First-principles data

ordered Hg0.5Zn0.5S (R3m, no. 160), (11-20)-oriented surface, 5.9 Å film by PBE+U (remark: doubtful: it includes the strain energy of another functional's geometry) -> surface formation energy 0.2 J/m2
cubic niobium monocarbide, (110)-oriented surface, 14.3 Å film by MEAM (force field) -> surface formation energy 2.7 J/m2 [lab value: NbC (Fm-3m): mean surface energy 2.35 J/m²]
PtCo2Fe3 (P4/mmm, no. 123), (110)-oriented surface, 5.9 Å film by DFT-LDA (remark: doubtful: it includes the strain energy of another functional's geometry) -> surface formation energy 3.1 J/m2
ordered AlP0.5Sb0.5 (Cm, no. 8), (010)-oriented surface, 10.4 Å film by DFT-LDA (remark: doubtful: it includes the strain energy of another functional's geometry) -> surface formation energy 0.8 J/m2
InGa2PAs2 (I-4m2, no. 119), (100)-oriented surface, 4.0 Å film by DFT (PBEsol) -> surface formation energy 0.5 J/m2
PbCdPd4La2 (P-3m1, no. 164), (10-10)-oriented surface, 12.1 Å film by revPBE (remark: doubtful: it includes the strain energy of another functional's geometry) -> surface formation energy 1.0 J/m2
MoNb3CN2 (I4mm, no. 107), (100)-oriented surface, 4.4 Å film by PET-OMat-S (machine-learned potential) -> surface formation energy 1.4 J/m2
Al6CuNi2Pt (P3m1, no. 156), (11-20)-oriented surface, 8.2 Å film by r2SCAN+rVV10 (remark: doubtful: it includes the strain energy of another functional's geometry) -> surface formation energy 1.8 J/m2
HfNbO4 (I-4m2), (100) surface, 6.0 Å film by PET-OMAD-S (machine-learned potential) -> surface formation energy 0.9 J/m2
MoW2Si6 (C2/m, no. 12), (001)-oriented surface, 17.9 Å film by MACE-MPA-0 (machine-learned potential) -> surface formation energy 2.6 J/m2
In3PAs2 (Imm2, no. 44), (100)-oriented surface, 4.3 Å film by DFT (PBE) (remark: doubtful: it includes the strain energy of another functional's geometry) -> surface formation energy 0.4 J/m2
tantala (Cmmm, no. 65), (010)-oriented surface, 6.6 Å film by MACE-MPA-0 (machine-learned potential) -> surface formation energy 0.7 J/m2
CuCo (P2/m, no. 10), (001)-oriented surface, 22.3 Å film by DFT (PBE) (remark: doubtful: it includes the strain energy of another functional's geometry) -> surface formation energy 1.5 J/m2
zinc-blende hafnium monocarbide (F-43m, no. 216), (110)-oriented surface, 7.1 Å film by DFT-LDA (remark: doubtful: it includes the strain energy of another functional's geometry) -> surface formation energy 2.2 J/m2 [lab value: HfC (phase not stated): mean surface energy 1.825 J/m² (1773 K, multiphase equilibrium)]
Al5GaN6 (P31m, no. 157), (10-10)-oriented surface, 4.7 Å film by DFT (PBEsol) -> surface formation energy 2.5 J/m2
NaCuCl2 (P3m1), (11-20) surface, 4.1 Å film by r2SCAN+D3(BJ) -> surface formation energy 0.2 J/m2
Cs2AgGaF6 (Fm-3m), (110) surface, 6.4 Å film by CHGNet 0.3.0 (machine-learned potential) -> surface formation energy 0.2 J/m2
HfY2GeO7 (Cm, no. 8), (010)-oriented surface, 13.9 Å film by TPSS (remark: doubtful: it includes the strain energy of another functional's geometry) -> surface formation energy 1.2 J/m2
TiCo (Pm-3m, no. 221), (110)-oriented surface, 16.6 Å film by DFT (PBEsol) -> surface formation energy 2.0 J/m2
Ni2GeSi (Pmn21), (010) surface, 10.7 Å film by PET-OMat-S (machine-learned potential) -> surface formation energy 1.5 J/m2
NiPt5Ge3Si (Amm2, no. 38), (010)-oriented surface, 6.9 Å film by DFT (PBE) (remark: doubtful: it includes the strain energy of another functional's geometry) -> surface formation energy 1.1 J/m2
silver gallium oxide (P3m1, no. 156), (11-20)-oriented surface, 6.2 Å film by DFT-LDA -> surface formation energy 0.4 J/m2
ordered W0.5Mo0.5Si2 (C2/m, no. 12), (100)-oriented surface, 3.9 Å film by DFT-LDA (remark: doubtful: it includes the strain energy of another functional's geometry) -> surface formation energy 2.7 J/m2
ZnWO4 (P2/c), (001) surface, 12.3 Å film by DFT (PBEsol) -> surface formation energy 1.1 J/m2